DFT results

substitutional Co_Cu at the coincidence boundary between θ-CuAl2 (001) with Al termination and TiN (001), one solute atom per 0.72 nm², matched at 1:4 surface cells, rotated by 0°, TiN strained by 0.3% and 0.3% by DFT-r2SCAN (remark: not checked against measurements; an idealized interface, with no sites tried inside the TiN) -> free-surface segregation energy from a substitutional site in bulk CuAl2 (negative if bound) (solute on the TiN fracture surface) 4.26 eV